{"formula": "TiHf2VO8 (titanium hafnium vanadium oxide)", "sg": "P2", "xc": "DFT-PBEsol", "mean distance from the V site to its 6 nearest neighbours [Å]": 1.935}